Q: What does TASK give for interstitial H close to the interface of HfO2 on the Ga-terminated (001) surface of GaAs (2.5 Å into the GaAs from interface 2, the lower cation-terminated (001) face of GaAs against HfO2, bonded to 1 As at charge +1, bonded to 1 Ga at charge -1) (remark: one site in one model; shallow levels aren't counted; its depth differs with its charge)?
A: The stable charge with the Fermi level at the VBM of GaAs is 1 e and the stable charge with the Fermi level at the CBM of GaAs is -1 e.